First-principles data

| Crystal | System | Theory | Shortest bond from adsorbate S to surface Co [Å] |
|---|---|---|---|
| EtSH adsorbed on bare CoSi2(111), ending in a Si-Co-Si trilayer | coverage 0.91 per nm², intact | rev-vdW-DF2 | 2.25 |